Relaxed structures from a DFT study of one triplet O2 molecule in amorphous ZrO2

They can include metastable forms, forms that only their symmetry keeps from distorting, and reference structures, such as a clean host or a free molecule. Many lattices were held, and may come from another functional. Learned potentials proposed many of the starting structures, and made any amorphous part.

A cell of the film with one added O2 (74 O and 36 Zr atoms, net moment 2 μB), relaxed in r2SCAN+rVV10:
110
Lattice="10.782 -0.2417 0.271 -0.2384 11.3992 0.0377 0.2715 0.0354 10.8581" pbc="T T T"
Zr 7.723 9.082 0.338
O 2.532 5.69 0.357
Zr 3.778 1.029 0.566
O 3.253 3.011 0.6
Zr 0.151 10.867 0.554
O 5.027 7.692 0.831
O 7.639 7.065 0.956
O 5.566 4.615 1.054
O 5.632 1.854 1.293
Zr 0.656 5.031 1.285
Zr 2.794 7.653 1.285
O 9.477 9.239 1.402
O 1.293 9.278 1.409
O 6.636 10.315 1.775
O 9.422 0.772 1.891
O 3.738 11.007 2.026
O 1.259 0.408 2.107
O 10.201 3.195 2.108
Zr 6.092 6.306 2.085
Zr 7.333 0.994 2.167
O 1.169 6.842 2.172
Zr 3.852 4.062 2.289
O 9.642 5.665 2.363
O 3.872 6.185 2.49
Zr 10.234 7.676 2.602
O 1.875 4.366 2.832
O 3.361 8.654 3.073
Zr 5.122 10.002 3.14
O 7.416 2.815 3.221
Zr 1.937 10.275 3.261
O 5.754 7.885 3.484
O 4.25 2.656 3.573
Zr 10.62 1.073 3.705
Zr 8.92 4.227 3.692
O 7.438 5.893 3.692
O 0.5 8.888 3.806
O 6.331 0.373 3.854
O 5.405 4.94 3.883
O 8.781 8.153 4.028
O 1.603 2.163 4.142
Zr 3.918 6.934 4.4
O 9.179 -0.16 4.563
O 3.361 10.902 4.648
O 10.036 2.714 4.678
O 0.707 11.236 4.743
Zr 5.813 2.965 4.768
Zr 1.163 4.118 4.823
O 10.431 5.327 4.795
Zr 7.112 7.85 5.12
O 5.812 9.644 5.152
O 2.526 5.831 5.392
Zr 9.971 9.455 5.452
Zr 2.408 1.233 5.744
O 8.145 4.234 5.668
O 3.206 8.376 5.703
Zr 7.191 11.244 5.732
O 7.24 1.865 5.881
O 4.448 1.617 6.05
O 5.12 6.715 6.13
O 8.005 9.364 6.206
O 2.239 3.26 6.288
Zr 4.194 10.073 6.384
O 10.23 7.614 6.464
Zr 9.476 5.689 6.584
O 7.63 6.665 6.642
O 5.482 3.826 6.676
O 10.549 3.882 6.971
O 0.958 1.372 7.243
Zr 8.523 2.788 7.225
Zr 3.003 6.853 7.224
O 10.391 9.968 7.376
O 2.815 11.124 7.436
O 5.808 11.185 7.406
O 8.622 0.49 7.526
Zr 6.167 5.506 7.573
Zr 4.918 2.182 7.931
O 1.75 8.193 8.031
O 4.26 8.876 8.047
Zr 1.056 3.323 8.089
O 8.034 4.624 8.192
O 2.114 5.19 8.203
Zr 10.518 8.161 8.446
O 10.077 6.112 8.534
Zr 10.388 0.12 8.624
O 6.997 2.228 8.587
O 3.089 2.698 8.727
O 4.357 6.233 8.661
O 9.858 2.328 8.902
Zr 7.176 0.137 9.106
Zr 2.535 9.904 9.057
O 5.322 3.95 9.265
O 6.728 6.576 9.334
O 0.491 10.072 9.428
Zr 3.375 4.544 9.704
Zr 5.233 7.982 9.683
O 8.905 8.09 9.672
O 5.235 0.964 9.763
Zr 8.594 5.988 9.914
O 6.369 9.637 9.876
O 8.669 10.735 9.994
O 0.384 1.15 10.192
O 0.674 7.503 10.187
O 0.831 3.933 10.268
O 3.346 8.547 10.337
O 2.468 11.278 10.536
Zr 6.666 3.152 10.656
O 7.998 1.543 10.918
O 8.474 4.121 10.892
O 10.659 6.356 11.029
Zr 9.953 2.408 11.108

A cell of the film with one added O2 (74 O and 36 Zr atoms, net moment 2 μB), relaxed in r2SCAN+rVV10:
110
Lattice="10.782 -0.2417 0.271 -0.2384 11.3992 0.0377 0.2715 0.0354 10.8581" pbc="T T T"
Zr 9.65 2.34 0.254
Zr 7.688 9.106 0.323
O 3.275 2.962 0.526
O 2.585 5.561 0.512
Zr 3.776 0.962 0.579
Zr 0.141 10.882 0.578
O 5.03 7.756 0.908
O 5.511 4.612 1.146
Zr 0.455 5.197 1.08
O 7.695 7.134 1.066
O 5.632 1.787 1.367
Zr 2.784 7.62 1.378
O 1.297 9.262 1.365
O 9.425 9.322 1.403
O 6.646 10.261 1.77
O 9.482 0.763 1.891
O 10.126 3.296 2.015
O 3.751 10.84 1.975
O 1.283 0.39 2.136
Zr 6.153 6.309 2.07
Zr 7.363 0.921 2.195
Zr 3.58 4.198 2.186
O 1.113 6.85 2.179
O 9.515 5.716 2.484
Zr 10.115 7.657 2.477
O 3.941 6.193 2.603
O 1.704 4.369 2.828
O 3.587 1.887 2.86
Zr 5.13 9.893 3.127
O 3.309 8.606 3.167
O 7.516 2.667 3.276
Zr 1.881 10.214 3.268
O 5.772 7.79 3.539
Zr 8.989 4.224 3.648
Zr 10.613 1.028 3.733
O 7.018 5.274 3.671
O 0.36 8.905 3.714
O 6.339 0.202 3.83
O 4.27 1.639 3.869
O 4.526 4.07 3.977
O 8.648 8.046 4.051
O 1.594 2.117 4.193
Zr 3.823 6.974 4.52
O 9.098 -0.154 4.555
O 10.061 2.703 4.643
O 3.259 10.858 4.654
Zr 6.26 3.55 4.774
Zr 1.159 4.099 4.842
O 0.61 11.191 4.754
O 10.396 5.284 4.854
Zr 7.014 7.879 5.24
O 5.675 9.598 5.21
Zr 9.869 9.418 5.413
O 2.437 5.856 5.481
Zr 7.338 -0.125 5.69
O 8.109 4.193 5.677
O 3.132 8.373 5.822
Zr 2.246 1.124 5.858
O 7.058 1.901 5.935
O 5.138 6.649 6.096
O 7.924 9.391 6.224
O 2.209 3.195 6.322
O 4.205 1.153 6.433
O 10.18 7.608 6.445
Zr 4.097 10.194 6.482
Zr 9.449 5.668 6.623
O 5.472 3.858 6.732
O 7.61 6.643 6.708
O 10.501 3.838 6.996
O 0.836 1.38 7.282
Zr 8.486 2.746 7.296
Zr 2.93 6.845 7.317
O 10.28 9.958 7.359
O 2.391 10.779 7.411
O 8.576 0.515 7.52
O 5.83 11.086 7.452
Zr 6.192 5.515 7.741
Zr 4.931 2.234 7.929
Zr 1.016 3.315 8.116
O 4.196 8.907 8.131
O 8.042 4.595 8.208
O 2.1 5.161 8.237
O 1.62 8.022 8.239
Zr 10.432 8.172 8.412
O 10.088 6.116 8.529
Zr 10.327 0.072 8.651
O 6.979 2.228 8.658
O 3.084 2.703 8.726
O 4.346 6.234 8.693
O 9.798 2.31 8.949
Zr 7.116 0.131 9.116
Zr 2.439 9.766 9.143
O 5.327 3.984 9.333
O 6.733 6.557 9.49
O 0.386 10.006 9.474
O 8.839 8.113 9.635
Zr 3.361 4.495 9.723
Zr 5.209 7.958 9.748
O 5.208 0.978 9.772
O 6.306 9.646 9.915
O 8.604 10.764 10.001
Zr 8.786 6.018 10.082
O 0.383 1.13 10.181
O 0.817 3.921 10.22
O 3.261 8.317 10.365
O 2.458 11.239 10.527
Zr 6.626 3.155 10.754
O 8.418 4.123 10.941
O 7.98 1.547 10.988
O 10.548 6.443 11.128

A cell of the film with one added O2 (74 O and 36 Zr atoms, net moment 2 μB), relaxed in r2SCAN+rVV10:
110
Lattice="10.8604 0.1515 -0.11 0.1508 10.7587 0.045 -0.1126 0.0447 11.4632" pbc="T T T"
O 4.9 6.315 -0.02
O 1.911 2.739 0.099
O 10.146 8.811 0.2
Zr 8.139 9.258 0.294
O 0.14 0.547 0.417
O 10.026 3.059 0.387
Zr 10.307 5.074 0.447
Zr 6.91 5.765 0.549
Zr 3.583 7.64 0.765
O 3.532 4.493 1.122
O 6.71 10.46 1.146
O 6.108 3.8 1.212
O 7.706 7.588 1.297
Zr 4.704 10.661 1.387
Zr 0.925 1.916 1.646
O 1.755 9.057 1.573
O 8.566 4.927 1.79
O 10.589 6.747 1.848
O 9.062 10.299 1.891
O 2.78 0.88 2.081
O 2.846 4.155 2.084
Zr 10.616 8.944 2.331
O 0.367 4.044 2.372
O 2.854 6.747 2.435
O 4.41 8.794 2.455
O 6.186 6.098 2.683
O 5.377 1.077 2.916
Zr 7.435 0.414 2.958
O 10.263 1.77 2.972
O 7.669 2.467 3.046
Zr 8.524 6.562 3.114
Zr 1.263 5.799 3.241
Zr 6.166 3.921 3.286
Zr 9.438 3.561 3.409
O 9.226 8.368 3.638
Zr 2.52 8.954 3.593
Zr 3.602 1.646 3.831
O 4.337 3.506 3.829
O 6.708 9.458 3.839
O 0.811 10.177 3.788
O 0.979 7.676 3.992
Zr 5.495 7.691 4.077
O 1.713 2.374 4.232
O 7.861 4.803 4.203
O 10.195 5.622 4.261
O 3.636 10.415 4.623
O 8.831 10.863 4.721
O 7.419 7.14 4.8
Zr 10.604 0.898 4.886
O 3.581 7.817 4.974
O 1.902 5.221 5.144
O 9.701 2.812 5.285
O 5.233 5.996 5.309
Zr 8.085 9.031 5.382
O 6.374 3.474 5.577
O 3.763 1.845 5.963
Zr 2.121 3.276 6.046
Zr 7.074 5.397 6.041
O 5.882 8.798 6.149
Zr 10.779 6.193 6.184
O 9.781 7.97 6.174
Zr 3.459 6.337 6.415
Zr 4.639 10.44 6.415
O 0.807 1.73 6.621
O 6.078 0.921 6.655
O 10.892 10.328 6.73
O 3.715 4.306 6.903
O 9.058 5 6.861
Zr 5.272 2.862 7.066
O 1.598 6.894 7.178
O 0.764 4.289 7.317
Zr 9.945 3.172 7.375
O 7.565 6.93 7.432
O 8.065 9.634 7.393
O 3.07 10.355 7.669
O 8.756 1.608 7.928
O 6.263 4.668 7.907
O 4.604 7.074 7.996
Zr 9.984 8.969 7.974
Zr 1.107 0.391 8.201
Zr 6.374 8.251 8.317
Zr 7.218 0.53 8.532
O 10.104 6.873 8.533
O 5.421 10.075 8.537
O 2.908 2.004 8.592
O 5.674 1.901 8.94
Zr 8.244 5.582 8.994
O 0.952 8.74 9.033
O 0.379 2.232 9.115
O 9.139 3.806 9.226
O 2.855 5.461 9.182
Zr 1.249 6.668 9.288
Zr 4.924 5.52 9.444
O 10.311 10.683 9.45
Zr 3.883 0.394 9.559
Zr 2.162 3.506 9.828
O 6.587 6.888 9.814
O 7.612 9.45 9.785
O 1.989 0.101 10.095
O 4.28 3.719 10.191
Zr 9.684 1.866 10.281
O 6.749 4.521 10.351
O 7.67 1.44 10.501
O 0.655 5.052 10.478
Zr 5.984 2.723 10.932
O 8.733 6.06 10.924
O 1.919 7.573 10.996
Zr 0.877 9.543 11.03
O 4.535 1.301 11.29
O 4.124 9.454 11.272

A cell of the film with one added O2 (74 O and 36 Zr atoms, net moment 2 μB), relaxed in r2SCAN+rVV10:
110
Lattice="10.8604 0.1515 -0.11 0.1508 10.7587 0.045 -0.1126 0.0447 11.4632" pbc="T T T"
O 4.934 6.306 -0.022
O 10.19 8.793 0.168
Zr 8.179 9.237 0.25
O 2.027 2.88 0.368
O 10.045 3.047 0.433
O 0.2 0.55 0.472
Zr 10.321 5.066 0.477
Zr 6.924 5.772 0.55
Zr 3.545 7.54 0.746
O 6.712 10.389 1.103
O 6.122 3.84 1.208
O 7.748 7.597 1.298
Zr 4.715 10.602 1.347
O 1.79 8.986 1.557
Zr 0.945 1.906 1.747
O 8.574 4.916 1.815
O 9.063 10.265 1.849
O 10.543 6.723 1.852
O 2.76 6.21 1.987
O 2.767 0.693 2.177
Zr 10.645 8.908 2.285
O 0.392 4.028 2.424
O 4.369 8.701 2.38
O 6.201 6.123 2.677
Zr 7.445 0.423 2.914
O 5.391 1.074 2.867
O 10.2 1.778 2.988
O 7.625 2.486 3.042
Zr 8.547 6.563 3.121
Zr 1.294 5.765 3.212
Zr 6.105 3.964 3.261
Zr 9.4 3.561 3.419
O 4.21 3.56 3.594
Zr 2.533 9.137 3.559
O 9.301 8.36 3.66
Zr 3.645 1.669 3.803
O 1.091 7.697 3.801
O 6.728 9.467 3.831
O 0.76 10.218 3.754
Zr 5.519 7.712 4.029
O 1.699 2.299 4.209
O 7.838 4.803 4.212
O 10.182 5.642 4.295
O 3.558 7.614 4.61
O 3.767 10.408 4.64
O 8.814 10.885 4.673
O 7.443 7.157 4.81
Zr 10.571 0.921 4.91
O 1.934 5.197 5.104
O 9.669 2.809 5.314
O 5.258 6.005 5.3
Zr 8.165 9.039 5.346
O 6.244 3.5 5.533
O 3.77 1.908 5.923
Zr 2.098 3.281 6.033
Zr 7.063 5.388 6.032
O 1.785 9.093 5.97
O 5.727 8.769 6.141
Zr 10.701 6.185 6.219
Zr 3.458 6.334 6.285
O 9.816 8.015 6.271
Zr 4.684 10.512 6.452
O 0.818 1.728 6.632
O 6.081 0.987 6.683
O 2.708 8.676 6.692
O 10.679 10.449 6.842
O 3.68 4.353 6.898
O 9.025 4.992 6.897
Zr 5.226 2.916 7.107
O 1.577 6.678 7.23
O 0.706 4.256 7.253
O 7.957 9.688 7.281
Zr 9.931 3.174 7.414
O 7.567 6.937 7.413
O 3.134 10.633 7.749
O 6.255 4.66 7.904
O 8.752 1.598 7.972
O 4.574 7.019 7.966
Zr 1.033 0.433 8.239
Zr 6.315 8.219 8.237
Zr 9.793 9 8.166
Zr 7.207 0.542 8.527
O 10.034 6.893 8.617
O 5.466 10.069 8.607
O 2.939 2.155 8.677
O 5.667 1.915 8.971
Zr 8.227 5.59 9.012
O 0.899 8.764 8.958
O 0.368 2.249 9.171
O 9.112 3.799 9.254
O 2.841 5.451 9.323
Zr 1.212 6.664 9.284
Zr 4.908 5.531 9.463
O 10.335 10.714 9.531
Zr 3.887 0.436 9.59
O 7.929 9.349 9.635
O 6.575 6.921 9.79
Zr 2.203 3.541 10.006
O 1.975 0.171 10.099
Zr 9.669 1.868 10.339
O 4.303 3.749 10.291
O 6.748 4.536 10.345
O 7.66 1.381 10.533
O 0.615 5.044 10.475
O 8.727 6.038 10.95
O 1.94 7.646 10.903
Zr 5.979 2.741 10.964
Zr 0.923 9.563 11.018
O 4.098 9.492 11.21
O 4.525 1.335 11.345

A cell of the film with one added O2 (74 O and 36 Zr atoms, net moment 2 μB), relaxed in r2SCAN+rVV10:
110
Lattice="10.8604 0.1515 -0.11 0.1508 10.7587 0.045 -0.1126 0.0447 11.4632" pbc="T T T"
O 4.641 1.274 -0.027
O 4.948 6.301 0.043
O 10.209 8.824 0.228
Zr 8.19 9.251 0.325
O 2.055 2.905 0.368
O 10.076 3.045 0.425
O 0.236 0.551 0.51
Zr 10.373 5.041 0.5
Zr 6.963 5.772 0.543
Zr 3.585 7.545 0.844
O 6.115 3.839 1.186
O 6.757 10.461 1.181
O 7.748 7.581 1.324
Zr 4.751 10.63 1.462
O 1.808 8.959 1.639
Zr 0.977 1.917 1.78
O 8.576 4.917 1.845
O 10.613 6.728 1.852
O 9.094 10.264 1.936
O 2.805 0.738 2.209
O 2.895 6.304 2.234
Zr 10.643 8.886 2.348
O 0.417 4.018 2.435
O 4.372 8.702 2.519
O 6.218 6.108 2.717
Zr 7.486 0.421 2.996
O 5.397 1.067 2.986
O 10.18 1.753 2.98
O 7.608 2.478 3.058
Zr 6.074 3.975 3.22
Zr 1.278 5.779 3.223
Zr 8.481 6.545 3.178
Zr 9.39 3.553 3.41
O 4.153 3.601 3.603
O 9.254 8.33 3.686
Zr 2.524 9.084 3.655
O 0.786 10.195 3.805
Zr 3.649 1.671 3.884
O 1.07 7.682 3.943
O 6.736 9.439 3.857
O 1.653 2.254 4.159
Zr 5.49 7.709 4.158
O 7.761 4.7 4.299
O 10.12 5.627 4.253
O 3.671 10.43 4.699
O 8.84 10.874 4.789
Zr 10.626 0.924 4.915
O 7.416 7.099 4.875
O 3.557 7.842 5.016
O 1.804 5.261 5.136
O 9.855 2.886 5.269
O 5.192 6.004 5.339
O 5.802 3.432 5.411
Zr 8.108 9.005 5.417
O 3.592 1.885 5.981
Zr 1.975 3.318 5.961
Zr 6.981 5.327 6.117
Zr 10.761 6.196 6.146
O 5.908 8.77 6.178
O 9.783 7.994 6.255
Zr 3.451 6.367 6.506
Zr 4.612 10.348 6.495
O 5.901 0.914 6.699
O 0.801 1.753 6.687
O 7.795 3.182 6.68
O 3.514 4.323 6.851
O 9.112 5.13 6.916
O 0.135 10.174 6.875
O 1.581 6.894 7.21
O 0.707 4.323 7.296
Zr 4.859 2.799 7.375
Zr 9.943 3.183 7.419
O 8.069 9.643 7.418
O 7.481 6.837 7.47
O 7.028 2.679 7.627
O 5.88 4.731 7.843
O 3.091 10.365 7.797
Zr 10.051 9.05 8.027
O 9.084 1.394 8.073
O 4.575 7.167 8.076
Zr 1.157 0.451 8.271
Zr 6.44 8.271 8.383
Zr 7.27 0.6 8.51
O 3.029 2.078 8.622
O 5.448 10.01 8.584
O 10.076 6.986 8.69
Zr 8.376 5.657 9.046
O 5.536 1.704 9.111
O 1.036 8.754 9.065
O 0.484 2.306 9.238
O 9.147 3.816 9.228
O 2.863 5.439 9.207
Zr 1.263 6.678 9.313
Zr 4.927 5.587 9.504
O 10.461 10.66 9.583
Zr 3.958 0.292 9.698
O 7.703 9.522 9.811
O 6.663 6.937 9.896
Zr 2.203 3.507 9.992
O 2.026 0.202 10.174
O 4.323 3.737 10.202
Zr 9.757 1.828 10.326
O 6.767 4.536 10.305
O 7.706 1.514 10.467
O 0.671 5.045 10.495
Zr 5.987 2.731 10.95
O 8.792 6.034 10.995
O 1.977 7.566 11.007
Zr 0.975 9.549 11.081
O 4.147 9.463 11.314

A cell of the film with one added O2 (74 O and 36 Zr atoms, net moment 2 μB), relaxed in r2SCAN+rVV10:
110
Lattice="10.8604 0.1515 -0.11 0.1508 10.7587 0.045 -0.1126 0.0447 11.4632" pbc="T T T"
O 10.204 8.843 0.091
Zr 8.218 9.397 0.083
O 7.991 2.642 0.153
O 10.389 3.108 0.19
O 2.173 2.854 0.277
O 0.201 0.541 0.384
Zr 10.328 5.118 0.409
Zr 6.9 5.884 0.487
Zr 3.509 7.544 0.746
O 6.675 10.366 1.085
O 8.326 2.04 1.217
O 7.784 7.659 1.168
O 5.967 3.977 1.266
Zr 4.686 10.578 1.329
O 1.772 8.965 1.525
Zr 0.94 1.968 1.622
O 8.573 4.927 1.749
O 10.561 6.763 1.786
O 9.053 10.262 1.821
O 2.741 0.713 2.11
O 2.826 6.266 2.109
Zr 10.617 8.931 2.213
O 0.38 4.061 2.362
O 4.326 8.712 2.415
O 6.21 6.255 2.617
O 5.341 1.073 2.819
Zr 7.402 0.443 2.864
O 10.166 1.854 2.906
Zr 8.475 6.62 3.041
O 7.48 2.563 3.232
Zr 1.251 5.789 3.18
Zr 5.971 4.127 3.309
Zr 9.373 3.632 3.429
O 4.107 3.584 3.619
O 9.281 8.37 3.596
Zr 2.483 9.121 3.551
O 0.745 10.229 3.704
Zr 3.6 1.665 3.751
O 1.058 7.711 3.83
O 6.709 9.519 3.785
Zr 5.472 7.781 4.053
O 1.643 2.278 4.162
O 7.789 4.874 4.172
O 10.135 5.649 4.231
O 8.661 0.17 4.549
O 3.668 10.438 4.619
Zr 10.589 0.943 4.839
O 7.401 7.208 4.77
O 3.522 7.811 4.842
O 1.867 5.213 5.072
O 5.207 5.977 5.136
O 9.681 2.834 5.282
Zr 8.175 9.081 5.27
O 6.201 3.539 5.549
O 3.743 1.894 5.885
Zr 2.101 3.292 5.954
Zr 7.03 5.423 5.999
O 5.777 8.82 6.099
Zr 10.714 6.204 6.155
O 9.764 7.985 6.184
Zr 3.417 6.343 6.302
Zr 4.631 10.5 6.394
O 0.828 1.739 6.591
O 6.008 1.01 6.705
O 10.771 10.372 6.672
O 3.678 4.338 6.804
O 9.001 4.963 6.835
Zr 5.208 2.902 7.142
O 1.585 6.882 7.08
O 0.735 4.3 7.246
O 7.999 9.735 7.189
Zr 9.962 3.191 7.371
O 7.58 6.918 7.372
O 3.106 10.361 7.661
O 6.217 4.709 7.884
O 4.585 7.072 7.882
O 8.832 1.589 7.975
Zr 1.048 0.321 8.097
Zr 9.815 8.921 8.075
Zr 6.382 8.245 8.183
Zr 7.26 0.514 8.466
O 10.09 6.813 8.475
O 3.14 2.105 8.617
O 5.535 10.079 8.639
O 0.916 8.71 8.921
Zr 8.187 5.545 8.961
O 5.901 2.027 9.057
O 0.445 2.218 9.103
O 2.824 5.429 9.079
O 9.096 3.77 9.208
Zr 1.241 6.654 9.183
Zr 4.881 5.616 9.397
O 8.086 9.034 9.447
O 10.441 10.682 9.382
Zr 3.882 0.385 9.543
O 6.52 6.943 9.749
Zr 2.113 3.505 9.904
O 1.983 0.149 9.998
Zr 9.705 1.788 10.232
O 4.172 3.865 10.283
O 6.654 4.592 10.323
O 7.933 0.634 10.421
O 0.671 5.059 10.425
O 8.72 6.024 10.859
O 1.923 7.571 10.88
Zr 0.961 9.534 10.948
Zr 5.684 2.906 11.022
O 4.033 9.451 11.216
O 4.482 1.289 11.288
O 4.769 6.387 11.391

A cell of the film with one added O2 (74 O and 36 Zr atoms, net moment 2 μB), relaxed in r2SCAN+rVV10:
110
Lattice="10.9329 -0.1221 0.1613 -0.1143 11.279 0.0718 0.1602 0.0705 10.8612" pbc="T T T"
Zr 4.082 4.739 0.123
O 5.12 10.113 0.238
O 1.7 11.129 0.195
O 4.402 2.715 0.41
Zr 10.281 4.616 0.401
O 6.118 7.676 0.409
O 8.51 3.038 0.521
O 10.192 1.298 0.74
O 3.64 6.704 0.704
O 2.829 8.955 0.741
Zr 9.529 7.795 0.937
O 1.629 2.416 1.094
O 7.42 3.174 1.093
O 0.958 5.555 1.142
O 8.61 5.735 1.146
Zr 8.852 10.961 1.133
O 5.839 5.184 1.241
O 0.491 8.308 1.232
O 7.241 0.627 1.548
Zr 4.591 8.377 1.711
O 4.711 0.752 1.93
O 8.418 9.115 1.978
Zr 1.474 9.941 2.011
O 3.427 4.473 2.081
Zr 3.399 2.273 2.242
O 10.212 3.707 2.374
Zr 0.264 1.929 2.602
O 10.415 11.036 2.686
O 2.083 0.555 2.917
O 6.017 9.319 2.871
Zr 1.571 5.043 3.006
O 9.497 7.071 3.113
Zr 6.126 0.037 3.241
O 3.13 9.301 3.211
Zr 5.237 5.085 3.312
O 4.549 7.044 3.261
O 6.982 3.913 3.388
Zr 8.668 5.063 3.396
O 1.57 7.06 3.394
O 1.808 3.072 3.621
O 7.097 6.441 3.729
O 4.514 3.008 3.836
Zr 7.687 8.4 3.844
O 0.726 9.474 3.971
O 8.102 10.711 4.193
O 10.823 5.231 4.437
O 4.53 0.076 4.463
O 3.026 5.323 4.539
O 6.791 1.292 4.676
Zr 3.117 7.507 4.683
Zr 2.61 10.86 4.747
O 10.792 1.357 4.814
Zr 10.799 7.368 4.759
Zr 10.096 10.589 4.769
O 9.319 8.699 5.147
O 8.694 3.94 5.165
Zr 6.73 3.137 5.437
O 5.441 4.795 5.387
O 6.582 9.162 5.448
Zr 3.315 3.486 5.478
O 2.596 1.376 5.919
O 1.374 7.536 6.026
O 3.275 9.253 5.99
O 0.823 10.698 6.172
Zr 7.319 11.184 6.237
O 1.264 3.573 6.277
Zr 10.345 4.444 6.261
O 4.458 7.056 6.255
O 9.552 6.377 6.44
O 4.887 2.565 6.556
Zr 0.518 1.469 6.73
O 9.336 11.183 6.74
Zr 5.338 8.76 6.919
O 7.497 1.774 7.004
O 5.363 10.974 7.023
O 7.07 4.33 7.277
O 3.5 4.639 7.326
Zr 5.398 5.548 7.37
Zr 1.554 9.106 7.356
Zr 4.087 0.999 7.482
O 9.961 2.79 7.485
O 0.239 5.473 7.851
O 7.513 9.716 7.932
O 6.351 7.256 8.05
O 10.476 8.633 8.122
O 2.582 10.754 8.113
Zr 1.769 4.261 8.332
O 2.087 2.192 8.434
Zr 8.084 3.07 8.417
Zr 9.691 6.717 8.459
O 10.833 0.517 8.801
Zr 9.363 10.248 8.753
O 4.789 9.12 8.869
O 2.139 8.422 9.184
O 8.702 5.007 9.412
O 4.446 0.744 9.467
O 5.626 5.119 9.498
O 6.982 2.186 9.733
O 0.37 3.562 9.843
O 2.611 5.367 9.807
Zr 6.603 9.123 9.782
O 8.402 7.709 9.92
Zr 3.381 10.183 9.927
Zr 1.034 1.555 10.185
O 7.82 10.768 10.203
O 10.799 6.604 10.313
Zr 7.144 5.994 10.602
O 10.034 9.736 10.73
Zr 1.966 7.227 10.839
Zr 5.847 1.091 10.949

A cell of the film with one added O2 (74 O and 36 Zr atoms, net moment 2 μB), relaxed in r2SCAN+rVV10:
110
Lattice="10.9329 -0.1221 0.1613 -0.1143 11.279 0.0718 0.1602 0.0705 10.8612" pbc="T T T"
Zr 5.736 1.077 0.097
Zr 4.069 4.742 0.107
O 5.138 10.095 0.231
O 1.723 11.143 0.161
O 4.374 2.716 0.372
Zr 10.335 4.63 0.391
O 6.139 7.643 0.415
O 10.144 1.368 0.664
O 3.663 6.715 0.684
O 2.842 8.97 0.718
Zr 9.533 7.809 0.924
O 1.629 2.398 1.073
O 1.032 5.592 1.073
Zr 8.861 10.986 1.084
O 5.843 5.113 1.249
O 8.616 5.64 1.18
O 0.495 8.328 1.204
O 7.18 0.481 1.519
Zr 4.599 8.378 1.687
O 4.737 0.783 1.913
O 8.415 9.134 1.951
Zr 1.478 9.954 1.986
O 8.233 2.616 2.085
O 3.399 4.472 2.06
Zr 3.391 2.275 2.222
O 10.433 3.828 2.343
Zr 0.269 1.932 2.585
O 10.436 11.033 2.628
O 2.085 0.559 2.894
O 6.004 9.311 2.877
O 8.78 1.96 2.985
Zr 1.5 5.029 2.962
O 9.495 7.094 3.084
O 3.119 9.299 3.192
Zr 6.108 0.017 3.258
Zr 5.177 5.075 3.308
O 4.542 7.044 3.251
O 6.921 3.956 3.436
Zr 8.629 5.115 3.392
O 1.54 7.05 3.38
O 1.801 3.065 3.607
O 7.108 6.466 3.742
O 4.489 3.01 3.828
Zr 7.693 8.429 3.824
O 0.724 9.487 3.956
O 8.1 10.719 4.175
O 4.499 0.094 4.443
O 3.005 5.314 4.508
O 10.786 5.254 4.451
O 6.773 1.29 4.727
Zr 3.098 7.497 4.659
Zr 10.091 10.597 4.741
Zr 2.582 10.856 4.734
O 10.822 1.334 4.807
Zr 10.792 7.372 4.761
O 8.679 3.921 5.147
O 9.315 8.71 5.138
O 5.434 4.805 5.393
O 6.577 9.184 5.431
Zr 6.707 3.15 5.471
Zr 3.278 3.487 5.458
O 2.579 1.375 5.904
O 1.358 7.54 6.017
O 3.259 9.252 5.967
O 4.427 7.051 6.247
O 0.816 10.692 6.171
O 1.231 3.573 6.264
Zr 10.308 4.445 6.266
Zr 7.306 11.167 6.253
O 9.515 6.376 6.447
O 4.865 2.575 6.536
Zr 0.515 1.471 6.716
O 9.33 11.196 6.718
Zr 5.333 8.742 6.901
O 5.341 10.938 6.991
O 7.404 1.707 7.168
O 7.068 4.297 7.31
O 3.487 4.638 7.294
Zr 1.558 9.112 7.345
Zr 4.096 0.992 7.449
Zr 5.393 5.546 7.364
O 9.928 2.786 7.491
O 0.227 5.479 7.844
O 7.521 9.69 7.918
O 6.363 7.244 7.988
O 10.477 8.622 8.118
O 2.605 10.767 8.107
Zr 1.771 4.273 8.311
O 2.097 2.198 8.42
Zr 8.092 3.043 8.487
Zr 9.677 6.713 8.462
Zr 9.367 10.252 8.717
O 10.846 0.509 8.776
O 4.81 9.097 8.864
O 2.163 8.447 9.161
O 4.572 0.748 9.416
O 8.741 4.972 9.459
O 5.629 5.13 9.495
O 0.405 3.579 9.827
O 2.638 5.4 9.756
Zr 6.615 9.109 9.786
O 8.397 7.672 9.932
Zr 3.423 10.206 9.913
O 7.245 2.404 10.133
O 7.826 10.797 10.146
Zr 1.031 1.564 10.163
O 10.8 6.617 10.313
Zr 7.156 5.926 10.643
O 10.022 9.734 10.706
Zr 1.994 7.257 10.811
